DFT results

r2SCAN run on Al at the Σ13 (431)[1̄11] STGB in bcc Mo, solute replacing Mo at 1.7 Å from the GB plane, coverage of 1 atom per 1.01 nm² (remark: this method missed its lab check) finished: segregation energy ΔE_seg from a bulk Mo substitutional site (negative if bound) = 0.07 eV